r2SCAN meta-GGA run on BaReIrB₂ (space group #119) finished: shear modulus = 45 GPa, E = 118 GPa
r2SCAN meta-GGA run on LaTiO₂N (space group #24), gap: HSE06, wavelength: 589, thickness: 500 finished: theoretical Kane energy EP of the lowest direct interband transition = 0.84 eV
r²SCAN+rVV10 run on Ag₂NOF₇ (100) surface (space group #4) finished: surface energy σ = 0.17 J m⁻²
r²SCAN+U run on Mg₃VO₄ (space group #13) finished: MFP above which phonons contribute half of κL at 300 K from the Boltzmann transport equation with r²SCAN+U = 43.8 nm, four-phonon scattering fraction for heat-carrying modes at 300 K from the Boltzmann transport equation with r2SCAN+U = 5.6 %